DFT results

bare Mo(110) slab, TaCl5 adsorbed on a full inhibitor layer of (dimethylamino)trimethylsilane (bound by SiMe3(NMe2) → SiC5H14N* + ½ H2; 2.0 per nm²), simulation cell cross-section 1.54 nm²; r2SCAN+rVV10; closest Cl···Mo contact, Cl of the molecule to Mo of the surface: 2.57 Å; h(Ta) of the precursor above the uppermost heavy atom of the unperturbed layer: 0.1 Å; net Bader charge on the adsorbed molecule: -0.86 e